Simulation summary

- Th2Zn17-type Y2Co17: r²SCAN density ρ 8.21 g cm⁻³, energy above the convex hull of competing phases -5 meV per atom, cohesive energy per atom 4.73 eV per atom, DOS at the Fermi level 0.89 per eV per atom; vs experimental value: Y2Co17 (Th2Ni17 type, P63/mmc): density = 8.003 g/cm³ (X-ray density)
- orthorhombic CoCr2Br6 (Pnn2, orthorhombic): r2SCAN+U+rVV10 density ρ 4.74 g cm⁻³